Simulation summary

Crystal	Symmetry	System	Functional	Remark	Substitution energy E_sub [eV]
wurtzite cadmium sulfide	-	Br_S, under +0.75% of biaxial strain in the (0001) plane, 1 in 18	r²SCAN+D4	doubtful: it includes the strain energy of another functional's geometry	0.9
cubic rhenium trioxide	-	F_O, 1 in 24	SevenNet-l3i5 (machine-learned potential)	-	-0.9
MoWSe₃Te	P3m1	Bi_Mo, 1 in 4	optB88-vdW	doubtful: it includes the strain energy of another functional's geometry	4.2
ZnMgGe₂O₆	R3	H_O (3-fold site), 1 in 24	PW91	doubtful: it includes the strain energy of another functional's geometry	4.9